Crystal  Symmetry  Functional  Result
Fr2TlScBr6  Fm-3m, no. 225  r2SCAN+rVV10  energy spacing of the two uppermost valence bands 0.65 eV
Sr2ZnTaO6  C2/m, no. 12  r²SCAN  partial DOS of Sr 4d states at E_F per eV and Sr atom 0.020; partial DOS of Zn 3d states at E_F per eV and Zn atom 0.26; partial DOS of Ta 5d states at E_F per eV and Ta atom 0.028; partial DOS of O 2p states at E_F per eV and O atom 0.50